LAK on r2SCAN geometries predicts that an O atom (bonded to 2 In and 1 Ga; 3.17 Å from the defect) at an O vacancy holding one H (charge -1; as H on metal; the missing O was bonded to 2 In and 1 Ga; nearest metals In at 1.9 Å, In at 2.5 Å, Ga at 3.1 Å, Ga at 3.7 Å and Ga at 3.8 Å) in amorphous InGaZnO4 (a-InGaZnO4) (remark: such values missed their lab check; a learned potential made the glass; it may ionize in a larger cell; metals trap two of the electrons, and in HSE06 such forms are almost never as stable as charge +1) has a ¹⁷O NMR quadrupolar coupling parameter C_Q of 3.97 MHz.
LAK on r2SCAN geometries predicts that an O atom (bonded to 3 In and 1 Zn; 3.36 Å from the defect) at an O vacancy (charge 0; the missing O was bonded to 2 In, 1 Ga and 1 Zn; nearest metals In at 1.6 Å, In at 2.0 Å, Zn at 2.5 Å, Ga at 2.8 Å and Zn at 3.6 Å) in amorphous In-Ga-Zn oxide (In:Ga:Zn = 5:1:3) (remark: such values missed their lab check; a learned potential made the glass) has a ¹⁷O NMR quadrupolar coupling parameter C_Q of 1.19 MHz.
r2SCAN gives an O atom (bonded to 3 In and 1 Zn; 3.03 Å from the defect) at an O vacancy holding one H (charge -1; as H on metal; the missing O was bonded to 2 In and 2 Ga; nearest metals In at 2.0 Å, In at 2.3 Å, Ga at 2.3 Å, Ga at 2.3 Å and In at 2.9 Å) in amorphous In-Ga-Zn-O (In:Ga:Zn = 3:2:1) (remark: such values missed their lab check; a learned potential made the glass; it may ionize in a larger cell; metals trap two of the electrons, and in HSE06 such forms are almost never as stable as charge +1) a ¹⁷O NMR quadrupolar coupling parameter C_Q of -1.93 MHz and a quadrupolar asymmetry of 0.46.
LAK on r2SCAN geometries gives an O atom (bonded to 1 Ga and 3 Zn; 3.93 Å from the defect) at interstitial H (charge -1; as H on metal; nearest metals Ga at 1.6 Å, Zn at 2.1 Å, In at 2.7 Å, Zn at 3.2 Å and Ga at 3.3 Å) in amorphous In-Ga-Zn-O (In:Ga:Zn = 1:3:6) (remark: such values missed their lab check; a learned potential made the glass; usually not the lowest form at this charge; includes a lasting rearrangement of the glass) a ¹⁷O NMR quadrupolar coupling parameter C_Q of -2.86 MHz.
r2SCAN predicts that an O atom (bonded to 4 In; 2.60 Å from the defect) at an O vacancy holding one H (charge -1; as H on metal; the missing O was bonded to 4 In; nearest metals In at 1.9 Å, In at 2.0 Å, In at 2.3 Å, In at 2.3 Å and Ga at 3.5 Å) in amorphous In-Ga-Zn-O (In:Ga:Zn = 3:1:2) (remark: such values missed their lab check; a learned potential made the glass; metals trap two of the electrons, and in HSE06 such forms are almost never as stable as charge +1; the sign means little, as η is near 1) has a ¹⁷O NMR quadrupolar coupling parameter C_Q of -1.84 MHz and a quadrupolar asymmetry of 0.96.
r2SCAN predicts that an O atom (bonded to 2 Ga and 2 Zn; 3.00 Å from the defect) at an O vacancy (charge 0; the missing O was bonded to 2 Ga and 1 Zn; nearest metals Ga at 1.5 Å, Ga at 1.7 Å, Zn at 2.2 Å, Ga at 3.2 Å and Ga at 3.3 Å) in non-crystalline Ga-Zn oxide of metal composition Ga:Zn = 2:1 (remark: such values missed their lab check; a learned potential made the glass) has a ¹⁷O NMR quadrupolar coupling parameter C_Q of -3.34 MHz and a quadrupolar asymmetry of 0.34.
LAK on r2SCAN geometries gives an O atom (bonded to 2 In and 2 Zn; to 2 In and 3 Zn without the defect; 2.82 Å from the defect) at an O vacancy (charge +2; the missing O was bonded to 2 In and 2 Zn; nearest metals Zn at 1.9 Å, In at 2.2 Å, In at 2.3 Å, Zn at 2.6 Å and Ga at 3.2 Å) in amorphous In-Ga-Zn-O (In:Ga:Zn = 5:1:6) (remark: such values missed their lab check; a learned potential made the glass) a ¹⁷O NMR quadrupolar coupling parameter C_Q of 1.74 MHz.
r2SCAN with semicore states gives an O atom (bonded to 4 In at 2.14 to 2.32 Å) in amorphous In2O3 (a-In2O3) (defect-free, melt-quenched sample 2) (remark: such values missed their lab check; a learned potential made the glass; the sign means little, as η is near 1) a ¹⁷O NMR quadrupolar coupling parameter C_Q of -1.54 MHz.
LAK on r2SCAN geometries predicts that an O atom (bonded to 3 In and 1 Zn at 1.95 to 2.25 Å) in amorphous In-Ga-Zn oxide (In:Ga:Zn = 4:2:3) (defect-free, quenched sample 2) (remark: such values missed their lab check; a learned potential made the glass) has a ¹⁷O NMR quadrupolar coupling parameter C_Q of 2.56 MHz.
LAK on r2SCAN geometries predicts that an O atom (bonded to 1 In, 1 Ga and 1 Zn at 1.80 to 2.15 Å) in amorphous In-Ga-Zn-O (In:Ga:Zn = 2:3:1) (defect-free, melt-quenched sample 1) (remark: such values missed their lab check; a learned potential made the glass) has a ¹⁷O NMR quadrupolar coupling parameter C_Q of 3.48 MHz.
r2SCAN gives an O atom (bonded to 4 Zn; 3.55 Å from the defect) at an O vacancy (charge +2; the missing O was bonded to 2 In and 2 Zn; nearest metals In at 2.2 Å, Zn at 2.5 Å, Zn at 2.5 Å, In at 2.7 Å and In at 3.2 Å) in non-crystalline In-Zn oxide of metal composition In:Zn = 1:3 (remark: such values missed their lab check; a learned potential made the glass) a ¹⁷O NMR quadrupolar coupling parameter C_Q of 5.02 MHz and a quadrupolar asymmetry of 0.16.
LAK on r2SCAN geometries gives an O atom (bonded to 2 In and 1 Zn; 3.93 Å from the defect) at interstitial H (charge -1; as H on metal; nearest metals Zn at 1.5 Å, Zn at 1.9 Å, Zn at 2.3 Å, In at 2.7 Å and Zn at 3.3 Å) in amorphous In-Ga-Zn oxide (In:Ga:Zn = 2:1:2) (remark: such values missed their lab check; a learned potential made the glass; usually not the lowest form at this charge; includes a lasting rearrangement of the glass; the sign means little, as η is near 1) a ¹⁷O NMR quadrupolar coupling parameter C_Q of 4.19 MHz.